- 4H-SiC, Ti interstitial defect, 4H, Q = +2, 2 unpaired e⁻, carrier–phonon scattering omitted, 1e20 cm⁻³ defects, trace/3: HSE06 (partly with r2SCAN force constants) + T-matrix and Boltzmann transport (remark: the same calculation in r2SCAN missed its lab check on dopants that give free carriers; the defect's scattering is probably a little low; leaves out scattering by the defect's spin or reorientation; from a small supercell, whose images affect the defect strongly) lattice thermal conductivity at 300 K (free paths limited by boundaries to 20 nm) 23.5 W/(m K), lattice thermal conductivity at 300 K (free paths limited by boundaries to 100 nm) 50.3 W/(m K), lattice thermal conductivity at 300 K (free paths limited by boundaries to 1000 nm) 105 W/(m K)